We ran HSE06 on r²SCAN geometries on an O atom (of a hydroxyl; neighbours Zn at 1.91 Å (which has 3 O), In at 2.11 Å (6 O), Zn at 2.40 Å (5 O); H at 0.998 Å; 1.0 Å from the defect) at interstitial H (charge -1; as a hydroxyl; nearest metals Zn at 2.2 Å, Zn at 2.4 Å, In at 2.8 Å, Ga at 2.9 Å and Zn at 3.1 Å) in amorphous InGaZnO4 (remark: such values missed their lab check; a learned potential made the glass; metals trap two of the electrons, and in HSE06 such forms are almost never as stable as charge +1; includes a lasting rearrangement of the glass; the sign means little, as η is near 1) and found that its ¹⁷O quadrupolar coupling constant C_Q is -4.94 MHz and its EFG tensor asymmetry is 0.96.